Crystal	Case	Method	Remark	Result
gaseous c-C3F6	name: hexafluorocyclopropane	ωB97X-D3(BJ)	-	Hirshfeld charge q(F) per atom -0.05 e; Hirshfeld charge q(C) per atom 0.10 e
gaseous n-C3F7I	name: heptafluoro-1-iodopropane	ωB97X-D3(BJ)	-	Hirshfeld charge q(F) per atom -0.06 e; lowest Hirshfeld (stockholder) charge at any one carbon centre 0.08 e; most positive Hirshfeld charge on a single C atom 0.20 e; Hirshfeld charge on I 0.05 e
gaseous 1,3,5-C6H3F3	name: 1,3,5-trifluorobenzene	ωB97X-D3(BJ)	-	Hirshfeld charge q(F) per atom -0.06 e; Hirshfeld charge on each C atom that bears no H 0.07 e; partial charge per CH group (Hirshfeld) -0.01 e
gaseous CF3O⁺	triplet, much stretched, cation of: trifluoromethoxy radical	ωB97X-D3(BJ)	DFT may falsely share the charge between the ion's pieces	Hirshfeld charge q(F) per atom 0.09 e; Hirshfeld charge on C 0.44 e; Hirshfeld charge on O 0.28 e; per-atom F Hirshfeld spin population 0.00; spin population (Hirshfeld) of the carbon atom 0.01; spin population (Hirshfeld) of the oxygen atom 2.00
gaseous C4F10	name: decafluorobutane	ωB97X-D3(BJ)	-	Hirshfeld charge q(F) per atom -0.07 e; lowest Hirshfeld (stockholder) charge at any one carbon centre 0.13 e; most positive Hirshfeld charge on a single C atom 0.22 e
gaseous (COF)2	name: oxalyl fluoride	ωB97X-D3(BJ)	-	Hirshfeld charge q(F) per atom -0.04 e; Hirshfeld charge q(C) per atom 0.23 e; Hirshfeld charge q(O) per atom -0.19 e
gaseous CF3CN⁺	doublet, cation of: trifluoroacetonitrile	ωB97X-D3(BJ)	-	Hirshfeld charge q(F) per atom 0.03 e; lowest Hirshfeld (stockholder) charge at any one carbon centre 0.33 e; most positive Hirshfeld charge on a single C atom 0.37 e; Hirshfeld charge on N 0.22 e; lowest Hirshfeld spin population on a single F atom 0.00; maximum Hirshfeld spin population on a single F atom 0.04
gaseous C3F8	name: octafluoropropane	ωB97X-D3(BJ)	-	Hirshfeld charge q(F) per atom -0.06 e; lowest Hirshfeld (stockholder) charge at any one carbon centre 0.09 e; most positive Hirshfeld charge on a single C atom 0.20 e
gaseous CH2FCH2F	name: 1,2-difluoroethane	ωB97X-D3(BJ)	-	Hirshfeld charge q(F) per atom -0.12 e; partial charge per CH2 group (Hirshfeld) 0.12 e